Simulation summary

compound; symmetry; functional; atomic volume [Å³/atom]
hexagonal Ni3Ga2Al; P6/mmm, No. 191; r²SCAN; 13.8
cubic Cd3BeTe4; P-43m, No. 215; r²SCAN+rVV10; 31.2